Computed values

Q: What does HSE06 give for Hg3 Se1 Sn1 Te3 (space group P4/mmm, tetragonal) (remark: without LO-TO splitting)?
A: The highest phonon wavenumber at q = 0 (without LO–TO splitting) is 137 cm⁻¹.

Q: What does HSE06 give for La1 Pd1 Sn1 (space group P-6m2, hexagonal) (remark: without LO-TO splitting)?
A: The highest phonon wavenumber at q = 0 (without LO–TO splitting) is 170 cm⁻¹.

Task: estimate the r²SCAN result for In2AlP2Sb (space group P3m1) (remark: without LO-TO splitting).
Answer: highest phonon wavenumber at q = 0 (without LO–TO splitting) 424 cm⁻¹

Q: What does PET-OMAD-S+D3(BJ) (machine-learned potential) give for beta-PtO2 (-1.5% axial strain in the [001] direction) (remark: without LO-TO splitting)?
A: The highest phonon wavenumber at q = 0 (without LO–TO splitting) is 702 cm⁻¹.
As measured, unstrained PtO2 (α, P-3m1) has a highest zone-centre phonon of 560 cm⁻¹ (Eg, highest of Raman-active modes only, Raman scattering).

Task: estimate the MACE-MPA-0 (machine-learned potential) result for Co1 Ni5 (space group P4/mmm, tetragonal) (-0.8% axial strain in the [110] direction) (remark: without LO-TO splitting).
Answer: highest phonon wavenumber at q = 0 (without LO–TO splitting) 265 cm⁻¹

Q: What does GGA-PBEsol give for Ag2 Ga2 La1 Sr1 (space group P-3m1, trigonal) (+2.4% axial strain in the [11-20] direction) (remark: without LO-TO splitting)?
A: The highest phonon wavenumber at q = 0 (without LO–TO splitting) is 163 cm⁻¹.

Task: estimate the HSE06 result for Ni2 Rh1 Ta1 (space group I4/mmm, tetragonal) (remark: without LO-TO splitting).
Answer: highest phonon wavenumber at q = 0 (without LO–TO splitting) 246 cm⁻¹

Q: What does r²SCAN give for KAsF4 (space group C2) (+0.75% biaxial strain in the (001) plane) (remark: without LO-TO splitting)?
A: The highest phonon wavenumber at q = 0 (without LO–TO splitting) is 619 cm⁻¹.

Task: estimate the rVV10 result for Zr2S3Se (space group C2/m) (remark: without LO-TO splitting).
Answer: highest phonon wavenumber at q = 0 (without LO–TO splitting) 311 cm⁻¹

Task: estimate the r²SCAN result for Ga1 Li1 Mn2 O4 (space group I-42m, tetragonal) (remark: not the ground state; without LO-TO splitting).
Answer: highest phonon wavenumber at q = 0 (without LO–TO splitting) 633 cm⁻¹

Task: estimate the r²SCAN result for Cd5 Co1 La1 (space group P4/mmm, tetragonal) (remark: doubtful: the run may have ended in a false, metastable or unconverged electronic or spin state; without LO-TO splitting).
Answer: highest phonon wavenumber at q = 0 (without LO–TO splitting) 185 cm⁻¹

Q: What does r²SCAN give for Al1 Hf2 N1 (space group Immm, orthorhombic) (remark: without LO-TO splitting)?
A: The highest phonon wavenumber at q = 0 (without LO–TO splitting) is 688 cm⁻¹.

Q: What does optB86b-vdW give for As2Se3 (space group P-3m1) (remark: without LO-TO splitting)?
A: The highest phonon wavenumber at q = 0 (without LO–TO splitting) is 249 cm⁻¹.

Task: estimate the GGA-PBEsol result for ordered MgGe0.5Si0.5 (space group Amm2, orthorhombic) (remark: without LO-TO splitting).
Answer: highest phonon wavenumber at q = 0 (without LO–TO splitting) 330 cm⁻¹

Q: What does HSE06+D3(BJ) give for Bi1 I6 Rh1 (space group C2, monoclinic) (-0.75% axial strain in the [100] direction) (remark: without LO-TO splitting)?
A: The highest phonon wavenumber at q = 0 (without LO–TO splitting) is 215 cm⁻¹.

Task: estimate the GGA-PBEsol result for Cd1 In3 Rh2 (space group Fmmm, orthorhombic) (remark: without LO-TO splitting).
Answer: highest phonon wavenumber at q = 0 (without LO–TO splitting) 238 cm⁻¹